Calculated properties

At the HSE06 ΔSCF on r2SCAN+rVV10 geometries level, a surface O atom (bonded to 3 Hf, and to Zr of the adsorbate; 1.2 Å below the adsorbate-free surface's top heavy atom) beside the adsorbed product of the step O-Zr(NMe2)3* + H2O → O-Zr(NMe2)2(OH)* + HNMe2 (earlier: Zr(NMe2)4 binds at O-H and loses NMe2 as HNMe2) on hydroxylated monoclinic HfO2(-111), with 2.3 terminal OH and 2.3 bridging OH per nm² (coverage 0.76 per nm²) (remark: its lab check passed, but had no case like this; the product may have lower forms) shows a core-level O 1s binding energy (from the vacuum level of the adsorbate-free surface, calibrated to one measured line) of 535.23 eV and a core-level O 1s binding-energy shift (relative to the substrate's own line) of 0.04 eV. According to HSE06 on r2SCAN geometries, a Ga atom (bonded to 4 O; 3.90 Å from the defect) at interstitial H (charge -1; as a hydroxyl; nearest metals In at 2.6 Å, Ga at 2.8 Å, In at 2.9 Å, Ga at 3.0 Å and In at 3.1 Å) in In-Ga-Zn oxide (amorphous, 2:3:1 metal atomic ratio) (remark: such values missed their lab check; a learned potential made the glass; metals trap two of the electrons, and in HSE06 such forms are almost never as stable as charge +1; includes a lasting rearrangement of the glass) has a quadrupole coupling C_Q of ⁷¹Ga of 14.7 MHz.